crystal; space group; case; theory; electron affinity χ [eV]
Hg2MgS3; Cmc21; (100) surface, 6.1 Å film; PBEsol; 4.07